First-principles data

PBEsol on rescaled r²SCAN geometries gives CoSi2 (space group Fm-3m, No. 225) (remark: not checked against measurements) a bulk ballistic conductance per unit area along [1-10] at 300 K of 0.804 ×10¹⁵ S/m².
harmonic transition-state theory on r²SCAN+rVV10//rev-vdW-DF2 predicts that the reaction Ir(acac)3* → Ir(acac)2* + acac* on Ir(111) precovered with 1.2 acac per nm² (1.61 nm² cell, acac: acetylacetonate) (remark: the same calculation in rev-vdW-DF2 missed its lab check on clean surfaces' barriers; the barrier may be far too high, as the path may not begin at the reactant's lowest pose; any barrier to entering the layer is left out; DFT didn't follow the whole path; may be too fast, as any rise to the separated fragments isn't counted) has a decadic logarithm of the reactive sticking coefficient at 300 °C in the absence of blocking by the layer of 0.0.
LC-ωPBE-D3(BJ)/SMD//B3LYP-D4 gives aqueous Si-O scission with H3PO4 as the etching species (SiF3-OSi(OH)3 cluster for SiO2) (3 further explicit waters, etchant at 1 mol/L, associative path) (remark: this method missed its lab check; in ωB97M-V/SMD it lies below a neighboring minimum, so is no barrier from that side) a Gibbs free energy change at 25 °C from the isolated reactants to the third transition state (transfer of hydrogen) of 14.0 kJ/mol.
r²SCAN+rVV10 gives a free-standing (111) film of 5 cation layers cut from cubic (Fm-3m) ZrO2 (with 2 H2O taken up on each face per 45 Å² cell) (remark: not checked against measurements; the film left that phase as it relaxed, and what it became depends on the search; sensitive to the arrangement of H; the k-mesh can miss a band edge) an ionisation potential referenced to the higher of the two faces' vacuum levels of 6.83 eV, an ionisation energy on the lower-vacuum-level side of 6.57 eV, an EEA on the high-vacuum-level side of the film of 2.22 eV, a depth of the conduction band minimum below the lower of the two surface vacuum levels of 1.97 eV and a theoretical band gap (counting any surface states) of 4.61 eV.
BEEF-vdW on rev-vdW-DF2 geometries predicts that an ordered monolayer of the phosphonic acid C12H11O3P (R-PO(OH)2 → RPO3H* + H*, R = biphenyl-4-yl, H* on a surface anion) on bare (-111) surface of the monoclinic polymorph of HfO2 (4.58 molecules per nm², 2 per cell) (remark: not checked against measurements; a proton has passed between the heads, so the equation gives their average form) has a per-molecule reaction energy ΔEr (from the uncoated surface and gaseous reactant, ΔEr < 0 favorable) of -2.17 eV.
r2SCAN predicts that interstitial Ti in ferroelectric LiTaO3 (space group R3c) (remark: the spin is unsure; a lower state may be missing) has a N_unpaired (q = +2) of 0.0.
HSE06 gives a Ta interstitial defect in cubic Dy2O3 (remark: a lower state may be missing; an unsure finite-size correction; a charge may not be stable; this method missed its lab check on levels) a no-phonon line energy for hole trapping by the defect in charge state +4 of 2.77 eV, a relaxation energy E_rel (hole capture, initial charge +4) of 1.14 eV, an average phonon energy for hole capture in charge state +4 of 63 meV, a lower bound on the Huang–Rhys factor S for hole capture in charge state +4 of 18.2, a classical energy barrier for hole capture by multiphonon emission at charge +4 of 0.59 eV and an Eem (radiative h⁺ capture, initial charge +4) of 1.63 eV.
HSE06 gives a B substitutional on Ga in hexagonal GaN (neutral) (remark: from a small supercell, whose images affect the defect strongly) a nearest-neighbor B–N distance of 1.67 Å, a bond-stretching force constant k between B and its nearest N neighbor of 2.2 eV/Å², a B–N distance (2nd to 4th nearest N atoms) of 1.68 Å and a B–N stretching force constant for the 2nd to 4th nearest N atoms of 1.2 eV/Å².
HSE06 on r²SCAN geometries predicts that an O atom (neighbours Ga at 1.91 Å (which has 3 O), Ga at 1.92 Å (4 O), Zn at 2.05 Å (6 O), Zn at 2.06 Å (4 O); 3.07 Å from the defect) at an O vacancy holding one H (charge 0; as H on metal; the missing O was bonded to 3 In and 1 Ga; nearest metals Ga at 1.8 Å, In at 2.4 Å, In at 2.5 Å, In at 2.6 Å and Ga at 3.4 Å) in amorphous mixed oxide of indium, gallium and zinc in the atomic proportions 2:1:2 (remark: a learned potential made the glass; it may ionize in a larger cell; this form is never the stable one in HSE06) has a site-projected s spin magnetisation (PAW sphere) of 0.006 electrons and a p-electron spin moment of the atom within its PAW sphere of 0.044 electrons.
r²SCAN with semicore states predicts that a Zn atom (bonded to 4 O at 1.89 to 2.02 Å) in melt-quenched amorphous InGaZnO4 (quench rate 3 K/ps) (defect-free, quenched sample 7) (remark: such values missed their lab check; a learned potential made the glass; the sign means little, as η is near 1) has a ⁶⁷Zn C_Q of 20.0 MHz.
HSE06 predicts that a H interstitial defect next to a P substitutional on Si in zincblende SiGe (an ordered alloy, charge +1, spin 1/2, about C3v symmetry, nucleus: H with 1 P at 1.50 Å and 1 Ge at 1.85 Å, part of the defect, 1.85 Å from the atom with the most spin) (remark: this charge is never the stable one) has a Voronoi spin population of the atom of 0.139 electrons, a l = 0 projected spin population in the atom's PAW sphere of -0.012 electrons and an atomic p spin population ρp (PAW sphere) of 0.011 electrons.
r2SCAN gives YIrSi (space group Pnma, No. 62) (r2SCAN structure, axes b < a < c) a ρ₀λ product along a (constant mean free path approximation) of 38.6 ×10⁻¹⁶ Ω m², a ρ₀λ product along b (constant mean free path approximation) of 21.1 ×10⁻¹⁶ Ω m², a ρ₀λ product along c (constant mean free path approximation) of 30.7 ×10⁻¹⁶ Ω m² and a product of bulk resistivity and electron mean free path ρ0λ (constant λ, conductivity averaged over directions) of 28.3 ×10⁻¹⁶ Ω m².
scalar-relativistic r²SCAN predicts that an isolated pair of neutral Sb and Hg atoms (lowest electronic state found, spin-unrestricted) has a difference between the numbers of majority- and minority-spin electrons at 1.5 Å of 1, a difference between the numbers of majority- and minority-spin electrons at 1.6 Å of 1, a difference between the numbers of majority- and minority-spin electrons at 1.8 Å of 1, a difference between the numbers of majority- and minority-spin electrons at 2 Å of 1, a difference between the numbers of majority- and minority-spin electrons at 2.2 Å of 1 and a difference between the numbers of majority- and minority-spin electrons at 2.4 Å of 3.
RPBE on r²SCAN geometries predicts that Co migration by the vacancy mechanism in TaSi2 (space group P6222) (on Ta's site, paired with a vacancy of Ta) (remark: not checked against measurements; an upper bound; a lower path may be missing; activation energies built on it missed their lab check) has an energy barrier for migration parallel to [001] of 4.99 eV, an upper bound on the 3D migration barrier of 5.22 eV and a highest transition-state energy among the impurity hops, referenced to the ground-state impurity–vacancy complex of 2.82 eV.
r²SCAN ΔSCF on HSE06 geometries gives an O atom (bonded to 2 Si at 1.61 to 1.66 Å with an angle of 145°; 3.6 Å from the defect's centre; 1.6 Å into the amorphous SiO2 from the interface at the C face (000-1) of 4H-SiC) at interstitial C (charge 0; 0.4 Å into the amorphous SiO2 from the interface at the C face (000-1) of 4H-SiC) in a stack of SiO2 on 4H-SiC(0001) and (000-1) (model 3) (remark: atoms' shifts narrowly missed their lab check; one small model of the interface; a lower structure may be missing) an O 1s core-level shift relative to the same atom in the defect-free structure of -0.69 eV.
HSE06 gives N on O's site in Cu2O (space group Pn-3m) (in its lowest form at each charge) (remark: not checked against measurements) a defect relaxation volume for q = 0 of -1.7 Å³.
detailed balance with unit sticking on optB88-vdW//rev-vdW-DF2 gives a H2 adsorbate on γ-phase TiAl(110) with Al termination (remark: the same calculation in rev-vdW-DF2 missed its lab check on binding energies) a lg(k_des/s⁻¹) at T = 200 °C of 11.6, a lg(k_des/s⁻¹) at T = 300 °C of 11.5 and a lg(k_des/s⁻¹) at T = 400 °C of 11.5.
PBEsol predicts that zinc-blende AlN doped with 18.8% Zn on the cation sublattice and compensated by 6.25% vacancies on the N sublattice (stress-free, one quasi-random Al39Zn9N45 cell) (remark: not checked against measurements) has a cell parameter a of 4.439 Å.
HSE06 on r²SCAN geometries predicts that an H atom (neighbours Zn at 1.74 Å (which has 4 O), Zn at 1.79 Å (4 O), In at 2.30 Å (6 O); nearest O at 2.24 and 2.36 Å) with the most spin in its sphere at interstitial H (charge 0; as H on metal; nearest metals Zn at 1.7 Å, Zn at 1.8 Å, In at 2.3 Å, In at 2.7 Å and Zn at 3.5 Å) in non-crystalline In-Zn oxide of metal composition In:Zn = 1:2 (remark: a learned potential made the glass; this form is never the stable one in HSE06) has a site-projected s spin magnetisation (PAW sphere) of 0.228 electrons.
HSE06 predicts that a H interstitial defect next to a F substitutional on O in alpha-quartz SiO2 (charge -1, spin 1/2, about C1 symmetry, nucleus: O with 2 Si at 1.60 to 1.66 Å, 1.66 Å from the atom with the most spin) (remark: this charge is never the stable one) has a smallest-magnitude principal value of the ¹⁷O hyperfine tensor of -39.3 MHz, an oxygen-17 hyperfine interaction tensor eigenvalue with the middle absolute value of -40.5 MHz, a ¹⁷O A-tensor eigenvalue of largest magnitude of -81.2 MHz and a core-polarization contribution to the ¹⁷O isotropic hyperfine coupling constant of 10.2 MHz.
r²SCAN+rVV10 gives (2,4-dimethylpentadienyl)(ethylcyclopentadienyl)ruthenium adsorbed on W(110), with half a layer of O in threefold hollows (2×1) (coverage 0.88 per nm², intact) a net charge of the adsorbed species by Bader partitioning of 0.16 e and a ΔΦ_ads of -1.29 eV.
RPBE predicts that Cu-Al divacancy in Cu2Al3 (space group P-3m1) (remark: not checked against measurements; its lowest form is 2 × Cu vacancy plus Cu on Al's site) has a pairing energy (2 × Cu vacancy and Cu on Al's site, > 0 is attractive) of 0.20 eV.
r²SCAN+rVV10//rev-vdW-DF2 gives adsorbed CHC on the Al/Sc-terminated (111) surface of Al3Sc (1.16 nm² cell) (remark: not checked against measurements) a mean energy of formation per adsorbate from CH4(g) and H2(g) at 0.9 per nm² of 3.14 eV.
r2SCAN predicts that a Si substitutional on In next to a N substitutional on O in cubic In2O3 (charge +3, C1 symmetry, local vibrational mode: the highest of 6, mainly a stretch of O-N) (remark: its lab check passed, but had no case like this) has a harmonic wavenumber shift Δν for ¹⁵N-for-¹⁴N substitution at the defect's nitrogen atom of -19.4 cm-1 and a ¹⁶O → ¹⁸O isotope shift of the harmonic frequency for an O atom 1.37 Å from the defect N atom of -26.4 cm-1.